| crystal | system | functional | remark | oxygen K-edge photoabsorption cross section at peak 1 of 3 [Mb] | σ_abs at O K-edge peak 2 of 3 [Mb] | σ_abs at the 3rd of 3 O K-edge peaks [Mb] |
|---|---|---|---|---|---|---|
| InGaZnO4 (amorphous, quench rate = 3 K/ps) | O atom (neighbours Ga at 1.82 Å (which has 4 O), Zn at 1.93 Å (5 O), In at 2.26 Å (6 O)), defect-free quenched model 2 in its rearranged, lower-energy state, convolved with a 1 eV broadening function, energy axis calibrated on the observed ZnO peak | r2SCAN with half a core hole | not checked against measurements; a learned potential made the glass | 1.12 | 0.86 | 0.44 |